Calculated properties

(010)-oriented GaAu2Te3 surface in Cc, 19.7 Å thick film by r²SCAN -> density of states within about 0.2 eV of the Fermi level 0.447 states/eV per atom
ScAgSn in P-6m2, (11-20) surface, 11.7 Å film by PBEsol -> density of states within about 0.2 eV of the Fermi level 0.792 states/eV per atom
(010)-oriented Au6PdMg2 surface in C2/m, 3.9 Å thick film by r2SCAN+SOC -> density of states within about 0.2 eV of the Fermi level 0.369 states/eV per atom
CuAg in P4/nmm by optPBE-vdW -> density of states within about 0.2 eV of the Fermi level 0.290 states/eV per atom
Zn3La2Ba in P4/mmm by optB88-vdW -> density of states within about 0.2 eV of the Fermi level 0.875 states/eV per atom
(101)-oriented Al5Cu4Ni surface in P4/mmm, 5.8 Å thick film by mBEEF (remark: doubtful) -> density of states within about 0.2 eV of the Fermi level 0.388 states/eV per atom
Y8Ag2Ga, (100) film, about 8 Å thick (on the ordered crystal's own axes), with Li for the outermost Ag by PBEsol -> density of states within about 0.2 eV of the Fermi level 1.343 states/eV per atom
(110)-oriented MnP-type NiGe surface, 5.8 Å thick film by optB86b-vdW -> density of states within about 0.2 eV of the Fermi level 0.545 states/eV per atom
Ti3Ir in Fm-3m, (110) surface, 6.6 Å film by PBEsol -> density of states within about 0.2 eV of the Fermi level 1.486 states/eV per atom
CaNiRuGe2 in I-4m2, (100) surface, 8.0 Å film by HSE06 -> density of states within about 0.2 eV of the Fermi level 0.334 states/eV per atom
SnLa2O in P4/nmm by r²SCAN -> density of states within about 0.2 eV of the Fermi level 0.230 states/eV per atom
InAu4Sc2Mg, (11-20)-oriented slab, ~12 Å thick ({110} of the parent cubic lattice), outermost In replaced by Al by optPBE-vdW -> density of states within about 0.2 eV of the Fermi level 0.553 states/eV per atom
(110)-oriented AlNiRuMg surface in F-43m, 8.4 Å thick film by optB86b-vdW (remark: doubtful) -> density of states within about 0.2 eV of the Fermi level 0.764 states/eV per atom
(110)-oriented Ir3Nb2Mg surface in P4/mmm, 4.1 Å thick film by r²SCAN (remark: doubtful) -> density of states within about 0.2 eV of the Fermi level 0.682 states/eV per atom
NbZnGa in P4/nmm, (100) surface, 3.7 Å film by optB88-vdW (remark: doubtful) -> density of states within about 0.2 eV of the Fermi level 0.726 states/eV per atom
(10-10)-oriented Ga2NiBa surface in R-3m, 3.6 Å thick film by PBEsol -> density of states within about 0.2 eV of the Fermi level 1.213 states/eV per atom